Calculated properties

formula & symmetry & functional & lowest zone-centre optic mode frequency (negative when imaginary) [1/cm] \\
\hline
Ta$_{5}$Nb$_{2}$ & I4/mmm, #139 & SevenNet-l3i5 (machine-learned potential) & 41.50 \\
Sc$_{5}$AuCu$_{4}$ & P4/mmm, #123 & PET-OMAD-S (machine-learned potential) & 51.89 \\
In$_{3}$AsS$_{2}$ & Immm, #71 & PBEsol & 58.10 \\
Sc2Zr3C4 & C2/m & PBEsol & 167.7 \\
RaCoN$_{3}$ & C2/m, #12 & PBEsol & 59.25 \\
ScZr$_{4}$N$_{5}$ & I4/m, #87 & PBEsol & 181.3 \\
Ti$_{3}$InAl$_{2}$ & P4/mmm, #123 & PET-MAD-S 1.6 (machine-learned potential) & 94.44 \\
CsIF & I4/mmm, #139 & PBEsol & 31.64 \\
PdSnSe$_{4}$ & P2/m, #10 & rVV10 & 78.49 \\
HfP2O6F2 & P-3m1 & SevenNet-l3i5+D3(BJ) (machine-learned potential) & 45.12 \\
ordered GaP$_{0.2}$As$_{0.6}$Sb$_{0.2}$ & Cm, #8 & PET-OMAD-S+D3(BJ) (machine-learned potential) & 53.76 \\
PdAu$_{2}$In & I$\bar{4}$m2, #119 & PBEsol & 84.16 \\